DFT results

Crystal; System; Method; Mean Bader charge of Y [e]; Mean Bader charge of Zr [e]; Mean Bader charge of O [e]
polar o-ZrO2 with 12.5% of the cations replaced by Y and 3.12% of the O sites left vacant as compensation; polar-phase (111) in-plane lattice, ε_∥ = 0%, this phase in its lowest-energy epitaxial orientation, single quasirandom Zr28Y4O62 supercell; r2SCAN+rVV10; 2.26; 2.68; -1.35